DFT results

PBEsol predicts that YSc2In2N5 (space group Cmcm) has a calculated E_gap of 0.86 eV.
r2SCAN predicts that Sn2GeSiO8 (space group Pmmm) (+2% biaxial strain in the (100) plane, other dimensions held) has a calculated E_gap of 1.69 eV.